Within PBEsol, Pb2Sn2Se2TeS [P4/mmm] (superlattice period 3 + 3) is found to have a density of 7.159 g/cm³, a mean distance to the nearest neighbour of 2.975 Å, a lattice constant a of 4.307 Å, a lattice constant c of 36.36 Å, a mean distance from Te to its 6 nearest neighbours of 3.081 Å and a mean distance from S to its 6 nearest neighbours of 3.002 Å.

Within PET-OMat-S (machine-learned potential), HfTiZr2N4 [P2/m] (superlattice period 2 + 2) is found to have a volume of 11 Å³/atom.

cubic perovskite lanthanum titanium trioxide was studied in PBE, where its formation energy equals -3.2 eV/atom.

Within PBEsol, MnFeNi2 [I-4m2] (remark: not the ground state) is found to have a lattice constant a of 3.473 Å, a lattice constant c of 6.805 Å, a density of 9.230 g/cm³, a mean distance to the nearest neighbour of 2.431 Å and a mean distance from Fe to its 12 nearest neighbours of 2.439 Å.

Within SevenNet-0+D3(BJ) (machine-learned potential), WMoSe2S2 [P-6m2] (superlattice period 2 + 2) is found to have a volume of 19 Å³/atom.

An atomically thin sheet of MoSe2 (molybdenum diselenide) was studied in HSE06@PBE, where its computed band gap equals 2.1 eV.

Within r²SCAN, CsRbCu2S4 [Amm2] (superlattice period 1 + 1) is found to have a formation energy of -0.7 eV/atom.

Within LDA (VWN), PbBr2 (lead bromide) [P42/mnm] is found to have a hole mass (harmonic mean over directions) of 1.159 m_e.

CoPtCu [Imm2] was studied in LAK (remark: doubtful: the average over energy may be far from the value at the Fermi level itself, and can even change the other way), where its density of states within about 0.4 eV of the Fermi level equals 0.604 states/eV per atom.

An atomically thin sheet of VTe2 (vanadium ditelluride) (180°-twisted bilayer with Te directly above non-interfacial Te) was studied in PBE+D3(BJ), where its density of states within about 0.2 eV of the Fermi level equals 0.624 states/eV per atom, its spin polarisation near the Fermi level equals -9.20 %, its largest spin moment on one atom equals 0.740 μB and its binding energy of the two layers equals 0.591 J/m².

A sheet of ScBiSe2Te (two layers, parallel, Te over a deeper Se) was studied in HSE06 (remark: doubtful: the step to a band edge, which was taken from another method's bands, may not hold here), where its ionization energy equals 6.6 eV.

Within r²SCAN+rVV10, an atomically thin sheet of InGaSe2 (parallel bilayer, Se-on-Se stacking) (remark: doubtful) is found to have an ionization energy of 6.2 eV.

Within PBEsol+D3(BJ), SnSiC2 [P63mc] is found to have a hole mass (harmonic mean over directions) of 0.475 m_e.

Sr2ZrTiO6 [P4/mmm] (1 + 1 superlattice) was studied in PBEsol (remark: doubtful), where its hole mass (harmonic mean over directions) equals 1.352 m_e.

Hf2Zr2CN3 [C2/m] (superlattice period 2 + 2) was studied in PET-OMAD-S (machine-learned potential), where its elastic Debye temperature equals 549.6 K.

An atomically thin sheet of Cr2S2Se (bilayer, parallel stacking, S over Cr) was studied in LDA, where its computed band gap equals 0.0 eV.

Within LDA, Ti2Pt2SiGe [P-4m2] (superlattice period 1 + 1) is found to have a formation energy of -1.0 eV/atom.

A sheet of InGaS2 (two layers, parallel, S over a hollow) was studied in r²SCAN+D4 (remark: doubtful), where its ionization energy equals 6.0 eV.

Within PBE, CoNiSi2Ge2 [R-3m] (superlattice period 2 + 2) is found to have a density of states within about 0.4 eV of the Fermi level of 0.246 states/eV per atom.

Within WC, Zn2SeTe [P3m1] is found to have a volume of 25 Å³/atom.

LiAgGa2O4 [P3m1] (superlattice period 2 + 2) was studied in PBEsol, where its formation energy equals -1.4 eV/atom.

Within SevenNet-0 (machine-learned potential), LiBiO3 [R-3c] is found to have a volume of 13 Å³/atom.

zinc-blende aluminum phosphide [F-43m] was studied in HSE06, where its computed band gap equals 2.4 eV. Experiment gives AlP (F-43m) a band gap of 2.45 eV (zincblende, 298 K, indirect).

Within HSEsol, an atomically thin sheet of Bi2Te3 (bismuth telluride) (bilayer, one layer rotated by 180°, Te directly above Te) is found to have an ionization energy of 5.5 eV.